{"compound": "a-In-Zn-O (cation ratio In:Zn = 1:3)", "system": "Zn atom (bonded to 4 O; 2.41 Å from the defect) at interstitial H (charge +1; as a hydroxyl; nearest metals Zn at 2.3 Å, Zn at 2.4 Å, In at 2.7 Å, Zn at 2.9 Å and Zn at 3.2 Å)", "method": "r2SCAN", "remark": "such values missed their lab check; a learned potential made the glass; includes a lasting rearrangement of the glass", "quadrupole coupling C_Q of ⁶⁷Zn [MHz]": 26.3, "field-gradient asymmetry η": 0.57}